Computed values

With HSE06, we obtain for Sn₂SeS₃ [P1̄, no. 2] a theoretical band-gap energy of 1.61 eV.

Calculations on Y5Zn2Te [I4/mcm] with r²SCAN yield a theoretical band-gap energy of 0.00 eV.

Calculations on Li₄ReO₅ [P1̄, no. 2] with r²SCAN yield a theoretical band-gap energy of 0.46 eV.

With HSE06, we obtain for C₁₆H₁₄ClNO [P2₁, no. 4] a theoretical band-gap energy of 5.01 eV.